According to r2SCAN+rVV10, Ir2Os [P3112] has a magnetic moment of 0.00 μB/atom. According to r2SCAN meta-GGA, Al10BeZn5MgGeO24 [Cm] has a magnetic moment of 0.00 μB/atom. At the DD-RSH-CAM with spin-orbit coupling level, AgTeO3 [R-3] shows an offset of the lowest direct gap above the band gap calculated with DD-RSH-CAM of 0.89 eV. At the r2SCAN+rVV10 level, the (1-11) surface of Al2Ga3Zn3CdCsTe3Se9 [P1] shows a specific surface energy of 0.57 J m-2. According to r2SCAN meta-GGA, the (001) surface of Ba2Pt2AgZn [P-4m2] has a specific surface energy of 0.32 J m-2. According to HSE06 hybrid DFT, theta-aluminium oxide [C2/m] has a calculated min. direct gap of 6.91 eV, a volumetric mass density of 3.62 g/cm3 and a decomposition energy (negative if stable) of 21 meV atom⁻¹. As measured, it has a density of 3600 kg/m³ (θ, approximate value). As measured, Al2O3 (α, R-3c) has a band gap of 8.8 eV (300 K). According to r2SCAN meta-GGA, the (30-34) surface of Sn3Mg3Sc2 [P63/mcm] has a specific surface energy of 0.87 J m-2. At the r2SCAN meta-GGA level, La2TaN2S2 [I4/mmm] shows a volumetric mass density of 7.22 g/cm3, a decomposition energy (negative if stable) of 38 meV atom⁻¹, an atomization energy per atom of 6.48 eV per atom and an electronic density of states at the Fermi level N(E_F) of 0.39 per eV per atom. According to r2SCAN+rVV10, BiY3O6 [R-3] has a volumetric mass density of 6.16 g/cm3, a decomposition energy (negative if stable) of 90 meV atom⁻¹ and an atomization energy per atom of 6.46 eV per atom. At the TASK level, bridgmanite (magnesium metasilicate) shows a calculated E_g^dir − E_g (TASK) of 0.09 eV. At the r2SCAN meta-GGA level, the (102) surface of Ni4TlPb4Bi8 [Pm] (no spin) shows a specific surface energy of 0.13 J m-2. At the HSE06 hybrid DFT level, CaGeN2 [P3m1] shows a magnetic moment of 0.00 μB/atom.